tetragonal ZrO₂(001) contacted by orthorhombic SrNbO₃(010), coincidence cell 2 by r2SCAN+rVV10 with HSE06 band edges (remark: this method failed a lab check: a barrier's change between two metals on one substrate) -> Schottky barrier to the conduction band 0.860 eV, Schottky barrier to the valence band 4.83 eV
Ni₂Si on a SiGe(110) substrate by r2SCAN with HSE06 band edges -> Schottky barrier to the conduction band 0.455 eV, Schottky barrier to the valence band 0.579 eV
HfSe3 on MoSi2N4 by r2SCAN+rVV10 with HSE06 band edges -> electron barrier from MoSi₂N₄ into HfSe₃ -1.04 eV
Hf₃Ti/a-ZrO₂ by r2SCAN with HSE06 band edges (remark: a learned potential made the glass; doubtful) -> Schottky barrier to the valence band 4.17 eV
rhombohedral RbTbSe₂(101̄4) on a cuprite Cu₂O(110) substrate by r2SCAN+rVV10 -> shortest nearest-neighbour distance across the interface 2.23 Å, interface dipole potential step ΔV -0.799 eV
1L MoSe₂/CoSi₂(111) by r2SCAN+rVV10 -> energy per unit area to separate the interface into unrelaxed slabs 0.409 J m⁻², sheet-to-surface distance 3.04 Å, work function Φ of the contact 5.27 eV, vacuum level change (sheet-covered minus bare surface) -0.274 eV
R-3m RbLuO2(10-14) on Fd-3m Si(111), fit 2 by r2SCAN+rVV10 -> shortest nearest-neighbour distance across the interface 1.73 Å
cubic SiC₂N₄(111) contacted by tetragonal CoPt(101) by r2SCAN+rVV10 with HSE06 band edges (remark: this method failed a lab check: a barrier's change between two metals on one substrate) -> Schottky barrier to the conduction band 2.91 eV, Schottky barrier to the valence band 2.66 eV
fluorite-type PrH₂(110) on an orthorhombic InGaN₂(100) [wurtzite (11-20)] substrate by r2SCAN+rVV10 -> shortest nearest-neighbour distance across the interface 1.97 Å, interface dipole potential step ΔV -1.99 eV
BiOCl/WSSe bilayer by HSE06 with r2SCAN's spin-orbit shift -> calculated bandgap of WSSe 1.90 eV, calculated bandgap of BiOCl 3.51 eV
cubic LaPd₃(111) on a rhombohedral Sr₃P₂O₈(0001) substrate by r2SCAN+rVV10 -> shortest nearest-neighbour distance across the interface 2.54 Å, interface dipole potential step ΔV 1.83 eV
cubic NbO(110) on a fcc Cu(110) substrate, coincidence cell 3 by r2SCAN+rVV10 -> ideal work of separation 1.96 J m⁻², shortest nearest-neighbour distance across the interface 1.98 Å, work function difference (NbO minus Cu) -1.82 eV